{"compound": "NaAlI4", "space_group": "I-4", "method": "N12", "electron effective mass [m_e]": 0.62}
{"compound": "thallium sodium titanium telluride (Tl2Na2TiTe4)", "space_group": "C222, #21", "method": "TM", "remark": "doubtful", "electron effective mass [m_e]": 1.68}